Calculated properties

compound  symmetry  case  theory  result
Cu4TiTe4 (copper titanium telluride)  I-42m  uniaxial [110] strain of +1.5%, laterally clamped  HSE06  calculated minimum direct band gap 1.842 eV
MgWS4  P2/c  -4.5% biaxial strain in the (100) plane, other dimensions held  BLYP  calculated band gap 0.00 eV